Computed values

r2SCAN+D3(BJ)-ATM run on BaTi4S8 (space group R-3m, #166), Se-on-S substitution (site 1 of 2), 3.12% Se finished: mean density of states in a window of roughly ±0.4 eV centred on E_F = 0.501 states/eV per atom
rev-vdW-DF2 run on AuCu I, W-on-Cu substitution, 1 in 16 finished: mean density of states in a window of roughly ±0.4 eV centred on E_F = 0.374 states/eV per atom
r2SCAN run on Pd5HgAs (space group P4/mmm, #123), neutral Hg interstitial, 28-atom cell finished: mean density of states in a window of roughly ±0.4 eV centred on E_F = 0.296 states/eV per atom
PBEsol run on LaGa6Al (space group P4/mmm, #123) finished: mean density of states in a window of roughly ±0.4 eV centred on E_F = 0.350 states/eV per atom
r2SCAN+SOC run on Zr2TaRh (space group P4/mmm, #123), Sn-on-Ta substitution, 1 in 8 finished: mean density of states in a window of roughly ±0.4 eV centred on E_F = 0.849 states/eV per atom
MGGAC run on Yb5Ag3 (space group Fmmm, #69) finished: mean density of states in a window of roughly ±0.4 eV centred on E_F = 0.582 states/eV per atom
r2SCAN run on Pd3CuGa2 (space group P4/mmm), Au substituting for Cu, 1 in 4 finished: mean density of states in a window of roughly ±0.4 eV centred on E_F = 0.346 states/eV per atom
PBEsol run on PdGeTe (space group P213, #198), neutral Te-on-Ge antisite, 24-atom cell finished: mean density of states in a window of roughly ±0.4 eV centred on E_F = 0.333 states/eV per atom
r2SCAN run on Ti3Sn (space group Pm-3m, #221), Lu-on-Ti substitution, 1 in 24 finished: mean density of states in a window of roughly ±0.4 eV centred on E_F = 1.319 states/eV per atom
OFR2 run on Ag3SbTe4 (space group C2/m, #12) finished: mean density of states in a window of roughly ±0.4 eV centred on E_F = 0.437 states/eV per atom
HSE06 run on TaMnGe (space group P-62m, #189) finished: mean density of states in a window of roughly ±0.4 eV centred on E_F = 0.351 states/eV per atom, spin polarisation near the Fermi level = 26.11 %, largest local magnetic moment (spin contribution) = 3.529 Bohr magnetons
HSE12 run on TaNbMo2S8 (space group Pmm2, #25), neutral Mo monovacancy (site 1 of 2), 24-atom cell finished: mean density of states in a window of roughly ±0.4 eV centred on E_F = 0.475 states/eV per atom
PBEsol run on Ba2AgO3 (space group Immm), N substituting for O (next to 2 Ag), 1 in 15 finished: mean density of states in a window of roughly ±0.4 eV centred on E_F = 0.182 states/eV per atom
PBEsol run on Ca2Pt2In3Sn (space group Cm, #8) finished: mean density of states in a window of roughly ±0.4 eV centred on E_F = 0.370 states/eV per atom, Voigt–Reuss–Hill shear modulus = 37.47 GPa, Hill-averaged Young's modulus = 97.00 GPa, polycrystalline Poisson's ratio ν (Hill average) = 0.294
HSE06 run on CaPd2In7 (space group I4/mmm, #139), neutral In-on-Pd antisite, 30-atom cell finished: mean density of states in a window of roughly ±0.4 eV centred on E_F = 0.296 states/eV per atom
rev-vdW-DF2 run on TiVAl2 (space group P4/mmm, #123) finished: mean density of states in a window of roughly ±0.4 eV centred on E_F = 0.795 states/eV per atom